First-principles data

compound	functional	smallest bond length between Ta of the adsorbate and N of the surface [Å]	minimum Ta(ads)-Ta(surf) bond distance [Å]	smallest bond length between I of the adsorbate and Ta of the surface [Å]	r(Ta–I) within the adsorbate [Å]	r(Ta–N) within the adsorbate [Å]	r(N–H) within the adsorbate [Å]
Ta(NH3)I adsorbed on N-terminated ε-TaN(10-11)	rev-vdW-DF2	2.04	2.83	3.16	2.77	2.31	1.03